Calculated properties

The reaction Ge-H* + SiMe3(NMe2) → Ge-NMe2* + SiHMe3 (SiMe3(NMe2) = (dimethylamino)trimethylsilane) on H/Ge(100)-(2×1) at one H per dimer atom (surface cell area 1.28 nm², p = 10 Pa) was studied in transition-state theory on ωB97M-V//r²SCAN+rVV10 (remark: r2SCAN+rVV10 missed its lab check on sticking probabilities; with estimated vibrations), where its log10 of the net rate per site in s⁻¹, ignoring competing reactions (150 °C) equals -17.7, its log10 of the net rate per site in s⁻¹, ignoring competing reactions (250 °C) equals -14.6, its log10 of the net rate per site in s⁻¹, ignoring competing reactions (350 °C) equals -12.6 and its log10 of the net rate per site in s⁻¹, ignoring competing reactions (450 °C) equals -11.1.
Within r²SCAN+rVV10, the reaction O-[C3H9Si]* + Ru(EtCp)2 → O-Ru(EtCp)* + [C3H9Si]EtCp (Ru(EtCp)2 = bis(ethylcyclopentadienyl)ruthenium) at a full inhibitor layer of (dimethylamino)trimethylsilane (bound by SiMe3(NMe2) + H* → SiC3H9* + C2H7N; 2.7 per nm²), less one molecule per cell, on amorphous Al₂O₃ surface bearing 7.2 OH groups per nm² (supercell area of 1.11 nm²) (remark: one patch of a glass that a learned potential made; the slab has a lower form) is found to have a reacting Si-C distance at the transition state of 2.22 Å, a reacting Ru-O distance at the transition state of 2.18 Å, a reacting Si-O distance at the transition state of 1.80 Å, a reacting Ru-C distance at the transition state (shortest of 5) of 2.15 Å and a reacting Ru-C distance at the transition state (longest of 5) of 2.96 Å.
Within r²SCAN-D4//ωB97X-D3(BJ), electron-impact ion-pair formation from gas-phase BBrI giving BBr⁺ and I⁻ (remark: not checked against measurements) is found to have a thermochemical threshold energy at 0 K of 8.71 eV.
An O atom (neighbours Ga at 1.89 Å (which has 5 O), Ga at 1.94 Å (5 O), In at 2.05 Å (6 O)) in amorphous 2:1:1 indium-gallium-zinc oxide (defect-free, melt-quenched sample 4, broadened by 1 eV, energy scale aligned to the experimental peak of ZnO) was studied in r²SCAN with a full core hole (remark: not checked against measurements; a learned potential made the glass), where its peak cross-section of the O K-edge absorption (1st of 3 peaks) equals 0.88 Mb, its peak cross-section of the O K-edge absorption (2nd of 3 peaks) equals 0.90 Mb and its peak cross-section of the O K-edge absorption (3rd of 3 peaks) equals 0.47 Mb.
The reaction N-H* + Hf(NEtMe)4 → N-Hf(NEtMe)3* + HNEtMe (first ligand exchange) on Si(100)-2×1 covered by NH₂ and H (one each per dimer), same-side NH₂ arrangement along the dimer row (surface supercell of 1.18 nm²) was studied in HSE06-D3(BJ)//r²SCAN+rVV10 (remark: r2SCAN+rVV10 missed its lab check on barriers), where its overall barrier (largest rise from any state to a later one, desorption included) equals 0.39 eV.
an added fluorine atom in amorphous MoN (in one cell, at the highest saddle of the easiest endless path, with nearby atoms Mo 2.11, Mo 2.17, Mo 2.23, N 2.25 Å away, without zero-point energy) was studied in DFT-r2SCAN (remark: not checked against measurements; for H in metallic glasses such barriers are mostly above the measured ones; a learned potential made the glass), where its activation energy of permeation (per atom, from F2 gas) equals -0.84 eV and its activation energy of diffusion equals 2.66 eV.
Within DFT-r2SCAN, the pair formed by an off-center O_Ir substitutional defect and an interstitial N atom in iridium [No. 225] (pair at 5.10 Å in a cell of 108 lattice sites, no bridging host atoms, 4 Ir in the first shell of N, 3 in that of O) is found to have a displacement of O off the lattice site of 1.11 Å.
the gas-phase electron-impact dissociative ionization CI₃ + e⁻ → I⁺ + CI₂ + 2e⁻ was studied in B2GP-PLYP-D3(BJ)//ωB97X-D3(BJ) (remark: not checked against measurements), where its thermochemical threshold energy at 0 K equals 12.26 eV.
the gas-phase ion-pair formation e⁻ + Pt(PF3)3 → Pt(PF3)2⁺ + PF3⁻ + e⁻ was studied in r²SCAN-D4//ωB97X-D3(BJ) (remark: not checked against measurements), where its thermochemical threshold energy at 0 K equals 10.37 eV.
Within r²SCAN with semicore states, an O atom (bonded to 2 In and 1 Ga at 1.90 to 2.12 Å) in a-InGaZnO₄ (low density, 5.24 g/cc) (defect-free, melt-quenched sample 4) (remark: such values missed their lab check; a learned potential made the glass) is found to have a quadrupole coupling C_Q of ¹⁷O of 3.60 MHz.
Within transition-state theory on CCSD(T)//PBE0-D3(BJ), the gas-phase reaction AsH2(tBu) + HF → AsH2F + isobutane (remark: not checked against measurements; the barrier from the reactants' complex may be much higher) is found to have a log10 of the rate per molecule in s⁻¹ under 100 Pa of the co-reactant (200 °C) of -24.0, a log10 of the rate per molecule in s⁻¹ under 100 Pa of the co-reactant (300 °C) of -19.3 and a log10 of the rate per molecule in s⁻¹ under 100 Pa of the co-reactant (400 °C) of -16.0.
Within PW6B95-D3(BJ)//ωB97X-D3(BJ), an intermediate in the insertion channel leading to Hf(SiCl₂F)F₃ in the gas-phase HfF₄ + SiCl₂ reaction (singlet, both breaking and forming bonds present) (remark: not checked against measurements) is found to have an enthalpy at 298 K relative to the separated reactants of -102.2 kJ/mol.
Within r²SCAN+rVV10, GeO₂ in its anatase form (SG I41/amd, σ_ij = 0) (remark: not checked against measurements) is found to have a mean bond length of Ge of 1.885 Å and an effective coordination number of Ge of 6.
Within ωB97M-V/SMD//B3LYP-D4 with 12 explicit outer waters, HF binding to [TiF(OH)(H₂O)₄]²⁺ in water (giving [TiF₂(H₂O)₄]²⁺ + H₂O) (remark: not checked against measurements, and ωB97M-V/SMD's mean absolute error on binding constants is 1.8 log units; a structure keeps a stray imaginary mode) is found to have a log10 of the equilibrium constant at 25 °C of 0.8 and a standard Gibbs energy of reaction at 25 °C of -4.3 kJ/mol.
Within PBEsol on r²SCAN geometries, vacancy-mediated Ru diffusion in TiTaN₂ [No. 141] (ordered alloy, substitutional on the N site, paired with a N vacancy) (remark: not checked against measurements; activation energies built on it missed their lab check) is found to have a migration barrier (in all three dimensions) of 2.29 eV and a top of the highest hop in which the guest moves (above the lowest guest-vacancy pair) of 2.29 eV.
CHNH₂* decomposition to NH₂* + CH* on an Si-terminated MnP-type RhSi(011) slab with axes labelled so that b < a < c was studied in rev-vdW-DF2, where its C-N distance in the transition state (breaking bond) equals 2.29 Å, its magnitude of the transition state's imaginary frequency (rigid slab) equals 306 cm-1, its net Bader charge on the adsorbate in the transition state equals -1.29 e and its zero-point correction to the forward barrier equals -0.09 eV.